Computed values

crystal  symmetry  case  functional  remark  −ΔE_RPA for O2 uptake [eV per molecule]
orthorhombic zinc silicon nitride  Pna21  -  the RPA on a reaction (on r2SCAN's orbitals, with some energies from r2SCAN)  with the correction of another form of a product  6.04
KInTe2  I4/mcm  -  the RPA on a reaction (on r2SCAN's orbitals, with some energies from r2SCAN+rVV10)  with the correction of another form of a product  4.41
Hg2SiSe2S2  C2  reaction: uptake_O2  the RPA on a reaction (on r2SCAN's orbitals)  -  7.36
Ca2CdP2  Cmc21  -  the RPA on a reaction (on r2SCAN's orbitals)  -  9.09